{"formula": "reaction Si₂Cl₆* → 2 SiCl₃* on Si-terminated CoSi₂(111) precovered with 5.4 CH₂CHCH₂ per nm²", "case": "supercell area of 1.12 nm²", "xc": "optB88-vdW//rev-vdW-DF2", "remark": "the same calculation in rev-vdW-DF2 missed its lab check on clean surfaces' barriers; the surface itself rearranges; no saddle, and the path may rise further", "energy of the proposed path's top above the adsorbed reactant [eV]": 2.28, "energy of the proposed path's top relative to the gas-phase reactant [eV]": 1.44}
{"formula": "TiCl* to Ti* + Cl* step over Al-terminated Al₃Ti(110) pre-covered by Al(CH₃) at 5.7 per nm²", "case": "supercell area of 1.4 nm²", "xc": "optB88-vdW//rev-vdW-DF2", "remark": "the same calculation in rev-vdW-DF2 missed its lab check on clean surfaces' barriers; the layer has a lower arrangement that the search missed; the search may have missed a lower arrangement of the layer; no saddle, and the path may rise further", "energy of the proposed path's top above the adsorbed reactant [eV]": 1.01}